Simulation summary

[HSEsol] Y₁₀CdAg in I4/mmm, tetragonal: average volume per atom = 29.9 Å³/atom
[PBEsol] Ta₃Mo₄Cr in P4/mmm, tetragonal, (110)-oriented surface, d_slab = 4.5 Å: DOS within ~0.2 eV of EF = 1.300 states/eV per atom
[PBEsol] TiNb₄Ge₃ in I4/mcm, tetragonal, (101)-oriented surface, d_slab = 11.2 Å: DOS within ~0.2 eV of EF = 0.722 states/eV per atom
[WC] MgAl₂B₆ in P6/mmm, hexagonal, (10-10)-oriented surface, d_slab = 18.2 Å: electron work function = 5.08 eV
[PBEsol] CaLaNiCu in Amm2, orthorhombic: DOS within ~0.2 eV of EF = 0.739 states/eV per atom, mean magnitude of the group velocity on the Fermi surface = 3.521 10⁵ m/s, G_VRH = 19.96 GPa, modulus of elasticity (Hill average) = 52.90 GPa, polycrystalline Poisson's ratio ν (Hill average) = 0.325, aggregate compressional wave velocity VP = 3.702 km s⁻¹
[LDA] trivanadium tetrasulfide in P6₃/m, hexagonal, C_S (4-fold site), 1/16 substitution (remark: doubtful: it includes the strain energy of another functional's geometry): substitution energy = 3.88 eV
[PBEsol] Mn₄AlGe in Pmc2₁, orthorhombic, Zn_Al, 1/4 substitution (remark: doubtful: it relaxed to a cell whose proportions differ from the given one's by over 8%): DOS within ~0.4 eV of EF = 0.953 states/eV per atom, spin polarization P close to the Fermi level = 19.32 %, net spin magnetisation per cell = 28.3 Bohr magnetons, largest local spin magnetic moment μ_spin = 2.008 Bohr magnetons
[MS2] BaPdSe₂ in Cmcm, orthorhombic: computed band gap = 0.42 eV